DFT results

According to LDA, Ge2TeSeS5 [Cm] (remark: doubtful: it includes the strain energy of another functional's geometry) has a ΔE_mix vs. C2/m Ge2TeSe6 and C2/m Ge2TeS6 of 11.63 meV per atom.

According to r²SCAN, Au6CuAl2 (001) [Fmmm] (6.2-Å-thick slab) has a surface formation energy of 1.07 J m⁻².

According to LDA, Ni5In (100) [Cmmm] (5.5-Å-thick slab) has a magnetic moment per atom of 0.31 μB/atom.

According to PBEsol, PdAuIn (11-20) [R-3m] (8.8-Å-thick slab) has a computed band-gap energy of 0.00 eV.

According to LDA, TiHf2PtSe8 [P2/m] (remark: doubtful: it includes the strain energy of another functional's geometry) has a formation enthalpy of -1.01 eV/atom.

At the PET-OMat-S (machine-learned potential) level, PtNiCu2 [I-4m2] shows a GH of 62.20 GPa, a polycrystalline Young's modulus (Hill) of 167.4 GPa, a C11 of 230.1 GPa, a C12 of 153.2 GPa, a C13 of 158.3 GPa and a C33 of 228.5 GPa.

At the BEEF-vdW level, an aluminum substitutional on copper (AlCu) in chalcopyrite CuGaS2 (1/10 substitution) (remark: doubtful: it includes the strain energy of another functional's geometry) shows a substitution energy E_sub of 1.47 eV.

According to r²SCAN, an aluminum substitutional on palladium (Al_Pd) in L12 VPd3 (1/24 substitution) has a near-Fermi-level density of states (DOS, window half-width ≈ 0.4 eV) of 0.729 states/eV per atom, a DOS spin polarization near EF of 64.20 %, a total spin moment ms of the cell of 14.05 μ_B and a maximum local spin moment of 1.919 μ_B.

According to PET-OMat-S (machine-learned potential), MgCuP (10-10) [P-62m] (21.7-Å-thick slab) has a surface formation energy of 1.00 J m⁻².

At the r²SCAN level, Zr2IrP (001) [P21/m] (21.2-Å-thick slab) shows a mean nearest-neighbour (NN) spacing of 2.590 Å, a film thickness measured between the outermost atomic centers of 19.91 Å and a minimum atomic pair distance r_min of 2.480 Å.

At the BEEF-vdW level, a (101) film of ZrTiAg (about 10 Å thick, with Zn for the outermost Ag) shows a near-Fermi-level density of states (DOS, window half-width ≈ 0.2 eV) of 1.137 states/eV per atom, a DOS spin polarization near EF of 6.07 % and a maximum local spin moment of 0.650 μ_B.

At the PBEsol level, Pd3CuGa2 [Ibam] shows a frequency of the lowest Γ-point optical mode (negative values denote imaginary frequencies) of 36.91 cm^-1.

According to PBEsol, Mg2CdZnSe4 [Cm] (remark: without LO-TO splitting) has a highest Γ-point phonon frequency of 301 cm^-1.

At the PET-OMat-S (machine-learned potential) level, Ru2GeSi (110) [Fm-3m] (8.4-Å-thick slab) shows a surface formation energy of 1.33 J m⁻².

At the PBEsol level, a gold substitutional on palladium (AuPd) in WIr2Pd [P-6m2] (+0.75% equibiaxial strain parallel to (0001), Au doping level 25%) shows a cell parameter a of 2.775 Å, a unit-cell parameter c of 8.918 Å, a mean dopant–neighbour distance over the 12 closest atoms of 2.806 Å and a relative change in volume per atom of 0.769 %.

At the r²SCAN level, the (010) surface of Ba2Pt2In [C2/c] (6.2 Å film) shows a mean nearest-neighbour (NN) spacing of 2.804 Å, a film thickness measured between the outermost atomic centers of 5.035 Å and a minimum atomic pair distance r_min of 2.596 Å.

At the PBEsol level, LiYPo2 [R-3m] (remark: without LO-TO splitting) shows a highest Γ-point phonon frequency of 213 cm^-1.

At the HSEsol level, a gold substitutional on platinum (AuPt) (next to 3 Ca, 4 Pt, 3 Sn and 1 Y) in CaYPt4Sn2 [P-6m2] (1/16 substitution) shows a near-Fermi-level density of states (DOS, window half-width ≈ 0.4 eV) of 0.381 states/eV per atom.

At the HSE06 level, a phosphorus substitutional on nitrogen (PN) (site 4 of 4) in YScN2 [Cmmm] (1/24 substitution) (remark: doubtful: it includes the strain energy of another functional's geometry) shows a substitution energy E_sub of 2.59 eV.

According to OFR2, an iridium substitutional on rhodium (IrRh) in NbRhCu4 [F-43m] (1/4 substitution) has a substitution energy E_sub of -0.07 eV.

At the rVV10 level, a hafnium substitutional on tin (HfSn) (site 2 of 2) in SnS2 [R-3m] (1/12 substitution) shows a substitution energy E_sub of -3.03 eV.

According to r²SCAN, the (110) surface of RuIr [I41/amd] (9.4 Å film) has a surface formation energy of 3.18 J m⁻².

At the vdW-DF2 level, AuAl [P63/mcm] shows a near-Fermi-level density of states (DOS, window half-width ≈ 0.4 eV) of 0.216 states/eV per atom.

At the r²SCAN level, a neutral tellurium-site vacancy (VTe) (site 2 of 2) in La8GeTe4S3 [R-3m] (32 atoms per supercell) shows a near-Fermi-level density of states (DOS, window half-width ≈ 0.4 eV) of 0.513 states/eV per atom.